DFT results

When Be on Ga's site next to a vacancy of Ga in wurtzite GaN (P63mc) (charge -1, spin 3/2, about C1 symmetry, nucleus: Ga with 4 N at 1.93 to 1.96 Å, 4.75 Å from the atom with the most spin) is calculated with r²SCAN on HSE06 geometries (remark: the isotropic part lacks core polarization; in a test radical the isotropic part was over 25% off the all-electron value), the isotropic ⁶⁹Ga hyperfine coupling a is -32.5 MHz and the axial ⁶⁹Ga hyperfine coupling b (A∥ = a + 2b) is 0.40 MHz.